PBEsol gives the (010) surface of Mg2SnS3 [Immm] (11.0 Å film) an electron affinity (EA) of 2.79 eV.
PBEsol predicts that a (001) film of Cu3Al2 (~10 Å thick ({103} of the parent tetragonal lattice), outermost Al replaced by Co) has a mean nearest-neighbor separation of 2.426 Å and a nearest-neighbour separation between a substitutional atom and the host film of 2.422 Å.